Simulation summary

Ca2Pt3Sn (R-3m) by r2SCAN meta-GGA -> imaginary part of the interband dielectric function at 3 eV 6.7, imaginary part of the interband dielectric function at 5 eV 5.4